Computed values

## bare monoclinic HfO2(001), N atom (bonded to 2 O of the surface) of reacted NF3 (split into N (on O) and 3 × F (on Hf)), coverage 0.95 per nm²
r2SCAN+rVV10 results
remark: the surface is metastable, as it has a lower form; other products may be lower
shortest bond length N-O (to the surface): 1.23 Å
longest bond length N-O (to the surface): 1.28 Å
height above the adsorbate-free surface's top heavy atom: 1.1 Å